Simulation summary

| Crystal | Theory | Remark | ΔH$_{r}$(T = 298 K) [kJ mol⁻¹] |
|---|---|---|---|
| gas-phase reaction HfCpCl3 → HfCl3 + Cp | r2SCAN+rVV10//PBE0-D3(BJ) | not checked against measurements | 418.5 |